DFT results

Formula & Space group & Case & Theory & Remark & Calculated band gap [eV] & lab value \\
\hline
ordered Sc$_{0.5}$In$_{0.5}$N & R-3m, no. 166 & biaxially strained by +3% in the (11-20) plane, cell otherwise fixed & PBE & - & 1.63 & - \\
ordered Mg$_{0.25}$Cd$_{0.75}$O & P3m1, no. 156 & - & PBEsol & doubtful: the gap is so narrow that the bands may be crossed or inverted & 0.12 & - \\
InScO$_3$ & R-3, no. 148 & - & GW (G0W0 from PBE) & - & 4.68 & - \\
2H-WSe$_2$ & - & - & GW (G0W0 from PBE) & doubtful & 1.58 & band gap = 1.2 eV (n-type) \\
ordered Si$_{0.5}$Ge$_{0.5}$ & P-6m2, no. 187 & - & HSE06 & - & 0.66 & Si0.5Ge0.5 (alloy, amorphous): optical gap = 1.45 eV (film, hydrogenated a-Si,Ge:H, about 50 at.% Ge, glow discharge, Tauc plot) \\
WGeSi & I4mm, no. 107 & uniaxial [110] strain of -3.6% & PBE & - & 0.00 & - \\
FeS$_2$ & Pnnm, no. 58 & in the FeSe$_2$ lattice & WC & - & 0.44 & - \\
beta-Si3N4 & P63/m & -2.4% uniaxial strain along [1-100] & HSE06@PBE & - & 5.65 & unstrained Si3N4 (amorphous): band gap = 5.0 eV (stoichiometric) \\
Hf3SnO8 & Cmmm & - & PBEsol & - & 2.02 & - \\
In2AlGaO6 & R3 & - & RPBE & - & 2.30 & - \\
Ga$_2$CaC$_2$ & P2/m, no. 10 & - & PBEsol & - & 0.00 & - \\
ordered Ge$_{0.25}$Si$_{0.75}$O$_2$ & C2/m, no. 12 & biaxially strained by -2.4% in the (001) plane, cell otherwise fixed & PBE & - & 4.65 & - \\
Sn$_3$CuO$_4$ & P4mm, no. 99 & (001) biaxial strain, ε = +1.6% & PBE+D3(BJ) & - & 0.00 & - \\
MoSeTe & - & atomically thin sheet, +0.5% equibiaxial in-plane strain & HSE06 & - & 1.75 & - \\
Bi2Sb2SeTe5 & Cm & - & PBE+D3(BJ) & doubtful: the gap is so narrow that the bands may be crossed or inverted & 0.10 & - \\
TaLaBa$_2$O$_6$ & R-3, no. 148 & - & HSE06@PBE & - & 5.38 & - \\
PbSiC$_2$ & P3m1, no. 156 & in the SnSiC$_2$ lattice & WC & - & 0.15 & - \\
CdI$_2$ & - & atomically thin sheet, +1.5% equibiaxial in-plane strain & PBEsol & - & 2.50 & - \\
La$_2$SSe$_2$ & P-6m2, no. 187 & (10-10) biaxial strain, ε = -1.5% & PBE+D4 & - & 1.03 & - \\
ordered W$_{0.25}$Mo$_{0.75}$N & P3m1, no. 156 & - & optB88-vdW & - & 0.00 & - \\
ordered In$_{0.5}$Al$_{0.5}$N & Pmn2$_1$, no. 31 & - & mBJ & - & 2.04 & In0.5Al0.5N (alloy, wurtzite, P63mc): optical gap = 2.56 eV (film, sputtered on sapphire, degenerate n-type 10^20-10^21 cm-3, Burstein-Moss shifted) \\
InP & - & (001) biaxial strain, ε = -1.2% & r²SCAN0 & - & 2.41 & unstrained InP (zinc-blende, F-43m): band gap = 1.29 eV \\
HfSnN$_2$ & Ima2, no. 46 & - & HSE06@PBE & - & 2.15 & - \\
ordered Ga$_{0.5}$Al$_{0.5}$N & P3m1, no. 156 & P3m1 ordering, 25% unlike pairs & HSE06@PBE & - & 4.10 & - \\